Task: estimate the GGA-PBEsol result for Nb4Si2CN (P-3m1).
Answer: resistivity at 300 K 26.5 μΩ cm

Q: What does PET-OMAD-S (machine-learned potential) give for fluorite-type Al2Au (remark: without LO-TO splitting)?
A: The highest zone-center phonon frequency is 260 cm⁻¹.

Task: estimate the rev-vdW-DF2 result for InTa3C (Pm-3m).
Answer: bulk modulus 203 GPa

Task: estimate the GGA-PBEsol result for AlRuTi (I4mm).
Answer: volume 14.4 Å³ per atom

Q: What does GGA-PBEsol give for Mg2Si (Fm-3m) (uniaxially strained by +3% along [001], zero transverse strain)?
A: The energy relative to the unstrained cell is 6.793 meV/atom and the uniaxial stress, positive in tension is 3.371 GPa.

Task: estimate the LDA result for ZrIr3 (Pm-3m) (on the lattice of TaIr3).
Answer: density of states within about 0.2 eV of the Fermi level 0.626 states/eV per atom and mean Fermi velocity 5.687 10⁵ m/s

Q: What does RPBE give for B2NP (P3m1) (shear strain of +1.8% between the [11-20] and [1-100] directions)?
A: The energy relative to the unstrained cell is 1.507 meV/atom and the shear stress is 2.975 GPa.

Task: estimate the Stillinger-Weber (force field) result for ordered Cd0.5Zn0.5Se (P-4m2) (-2% [001] uniaxial strain).
Answer: energy relative to the unstrained cell 2.019 meV/atom and uniaxial stress, positive in tension -1.274 GPa

Q: What does PET-OMAD-S (machine-learned potential) give for Al2RuLi (Fm-3m)?
A: The bulk modulus is 118 GPa.

Task: estimate the r²SCAN result for AlB2-type ScB2 (P6/mmm) (+4.5% shear strain between [11-20] and [0001]).
Answer: density of states within about 0.2 eV of the Fermi level 0.281 states/eV per atom, mean Fermi velocity 6.286 10⁵ m/s, Drude plasma energy (mean over directions) 5.567 eV, resistivity times mean free path, ρλ (mean over directions) 10.62 10⁻¹⁶ Ω m², energy relative to the unstrained cell 12.04 meV/atom and shear stress 8.539 GPa

Task: estimate the HSE result for B3 AlP (shear strain of +3.6% between the [110] and [001] directions).
Answer: theoretical band gap 2.11 eV
Experimentally, unstrained AlP (F-43m) has a band gap of 2.45 eV (300 K).

Task: estimate the LAK result for MgBe2P2 (P-3m1).
Answer: theoretical band gap 1.23 eV